* Ga2Ti3 (space group P4/mbm): HSE03 calculated bandgap 0.00 eV
* AsCsLi2O4 (space group I-42m): HSE06 calculated bandgap 5.33 eV
* Cd2HgSn2Te5 (space group Cm): HSE06 calculated bandgap 0.00 eV
* OTi6 (space group P-31c): HSE06 calculated bandgap 0.00 eV